Computed values

Compound, System, Method, net spin within the atom's Voronoi cell [electrons]
m-HfO₂, "Sn_Hf–Lu_Hf complex, charge +1, spin 1, about C1 symmetry, nucleus: Sn with 6 O at 2.00 to 2.14 Å, part of the defect, 4.49 Å from the atom with the most spin", r2SCAN on HSE06 geometries, -0.006